First-principles data

We ran vdW-DF-cx on Al-site Hg (Hg_Al) in Heusler VNi2Al (1/8 substitution) (remark: doubtful: it includes the strain energy of another functional's geometry) and found that its energy of substitution is 1.67 eV. We ran SevenNet-l3i5+D3(BJ) (machine-learned potential) on Sn-site Al (Al_Sn) (next to 6 Se) in Sn2Ge2S3Se5 in #156 (1/6 substitution) and found that its energy of substitution is -0.89 eV. When Zn-site Ag (Ag_Zn) in Ca3Pt7Zn2 in #12 (1/6 substitution) is calculated with r2SCAN meta-GGA, the energy of substitution is 1.26 eV. When Mg-site Mo (Mo_Mg) in chalcopyrite magnesium germanium arsenide (1/8 substitution) is calculated with r2SCAN+rVV10+SOC (remark: doubtful: it includes the strain energy of another functional's geometry), the energy of substitution is 3.07 eV. When Si-site Ta (Ta_Si) (site 3 of 4) in HfSi2C3 in #156 (1/16 substitution) is calculated with HSE06 hybrid DFT (remark: doubtful: it includes the strain energy of another functional's geometry), the energy of substitution is 1.49 eV. When S-site Cl (Cl_S) (site 1 of 3) in Pb5SnS3Se3 in #25 (1/12 substitution) is calculated with optPBE-vdW (remark: doubtful: it includes the strain energy of another functional's geometry), the energy of substitution is -0.59 eV. When Hg-site Cu (Cu_Hg) in Ag2HgSiS4 in #31 (1/4 substitution) is calculated with r2SCAN+D3(BJ)-ATM, the energy of substitution is 0.29 eV. We ran optB88-vdW on Se substituting for C in rhombohedral graphite (C) in R-3m (1 in 50) (remark: doubtful: it includes the strain energy of another functional's geometry) and found that its energy of substitution is 5.62 eV. When Cd-site Ga (Ga_Cd) in CdSnZn2Te4 in #82 (1/4 substitution) is calculated with SevenNet-0 (machine-learned potential), the energy of substitution is 0.53 eV. When Se substituting for S (site 4 of 4) in RbIn5S8 in C2/m (1 in 16) is calculated with DFT-LDA (remark: doubtful: it includes the strain energy of another functional's geometry), the energy of substitution is 0.41 eV. We ran r2SCAN+SOC on B-site Ge (Ge_B) in In3BN4 in #215 (1/8 substitution) and found that its energy of substitution is 0.10 eV. When Br-site Se (Se_Br) (site 1 of 3) in KTl4Br5 in #71 (1/15 substitution) is calculated with LAK (remark: doubtful: it includes the strain energy of another functional's geometry), the energy of substitution is 2.86 eV. When Sr-site Y (Y_Sr) in SrPdIn4 in #11 (1/4 substitution) is calculated with SG4 (remark: doubtful: it includes the strain energy of another functional's geometry), the energy of substitution is -0.15 eV. We ran r2SCAN+D3(BJ) on Ba substituting for Sr (site 3 of 3) in Sr5Au4Ge in P4/mmm (1 in 20) and found that its energy of substitution is 0.10 eV. When Ge substituting for Ga (site 2 of 2) in Ga4Al3As7 in P1 (1 in 8) is calculated with r2SCAN meta-GGA (remark: doubtful: it includes the strain energy of another functional's geometry), the energy of substitution is 1.82 eV. We ran r2SCAN+SOC on Sb-site As (As_Sb) in Ti5CuSb3 in #193 (1/12 substitution) (remark: doubtful: it includes the strain energy of another functional's geometry) and found that its energy of substitution is -0.67 eV. We ran HSE06 hybrid DFT on Hf substituting for In in wolframite-type InVO4 in P2/c (1 in 4) (remark: doubtful: it includes the strain energy of another functional's geometry) and found that its energy of substitution is -6.23 eV. We ran HSE06 hybrid DFT on Al-site Ge (Ge_Al) (next to 1 As and 3 P) in Ga3Al3P5As in #3 (1/6 substitution) (remark: doubtful: it includes the strain energy of another functional's geometry) and found that its energy of substitution is 2.36 eV. When Sb-site Si (Si_Sb) (next to 4 Se and 2 Te) in Bi4Sb2Se4Te5 in #1 (1/4 substitution) is calculated with rVV10, the energy of substitution is 0.74 eV. When N-site C (C_N) (site 2 of 4) in ordered Ta0.25Nb1.75N in #156 (1/16 substitution) is calculated with r2SCAN meta-GGA, the energy of substitution is 0.58 eV. When S-site Br (Br_S) in 1T-vanadium disulfide (1/18 substitution) is calculated with HSE06+D3(BJ) (remark: doubtful: it includes the strain energy of another functional's geometry), the energy of substitution is -0.57 eV. We ran DFT-LDA on Se-site S (S_Se) (site 1 of 3) in La8Ge3Se5 in #166 (1/10 substitution) (remark: doubtful: it includes the strain energy of another functional's geometry) and found that its energy of substitution is -0.45 eV. We ran r2SCAN meta-GGA on Mg-site Re (Re_Mg) in akimotoite (magnesium metasilicate) (1/14 substitution) and found that its energy of substitution is 8.48 eV. We ran DFT (PBEsol) on Hf-site Nb (Nb_Hf) in Be2Hf in #191 (1/12 substitution) and found that its energy of substitution is -0.02 eV. When Ti-site Pt (Pt_Ti) in tetragonal strontium titanate in #140 (1/8 substitution) is calculated with MS-B86bl (remark: doubtful: it includes the strain energy of another functional's geometry), the energy of substitution is 8.28 eV. When Sb substituting for W (site 1 of 2) in SnW2MoS8 in Pmm2 (1 in 4) is calculated with rVV10, the energy of substitution is 3.33 eV. When Bi-site Ni (Ni_Bi) in Ba2BiTaO6 in #12 (1/4 substitution) is calculated with r2SCAN meta-GGA, the energy of substitution is 1.00 eV. When In-site Al (Al_In) in Y6PtIn2 in #189 (1/6 substitution) is calculated with DFT (PBEsol), the energy of substitution is 0.44 eV. We ran GAM on Zn substituting for In (next to 1 As and 3 Sb) in In2Al4AsSb5 in P1 (1 in 4) (remark: doubtful: it includes the strain energy of another functional's geometry) and found that its energy of substitution is 0.43 eV. When Sn substituting for Sc in YScAl2N4 in P2/m (1 in 4) is calculated with SCAN (remark: doubtful: it includes the strain energy of another functional's geometry), the energy of substitution is 6.06 eV. When Ge substituting for P in InGa3P2As2 in P-4m2 (1 in 8) is calculated with AM05 (remark: doubtful: it includes the strain energy of another functional's geometry), the energy of substitution is 1.28 eV. When C-site P (P_C) (next to 6 Nb) in Nb3WAl2C2 in #156 (1/8 substitution) is calculated with mBEEF (remark: doubtful: it includes the strain energy of another functional's geometry), the energy of substitution is 1.82 eV.